First-principles data

Ga4InAsSb4 (space group #160) ((0001) plane strained biaxially by +2%) was studied in DFT (PBEsol), where its strain component in the direction normal to (0001) equals -1.074 %.
ZnCaO2 (space group #160) was studied in DFT (PBEsol), where its volume per atom equals 14.4 Å³/atom.
Within SevenNet-0 (machine-learned potential), WNbO5 (space group #38) (under biaxial strain of +2.4% in the (001) plane, other dimensions fixed) is found to have a strain energy E_s of 21.99 meV per atom and an average in-plane normal stress (+ tensile, − compressive) of 9.742 GPa.
Within DFT (PBEsol), Sc4ZnCdO8 (space group #216) is found to have a frequency of the lowest Γ-point optical mode (negative values denote imaginary frequencies) of 115.9 cm⁻¹, a mean electronic dielectric constant ε_∞ of 4.579, a mean long-wavelength refractive index of 2.140 and a Δn (n_e − n_o) of 0.000.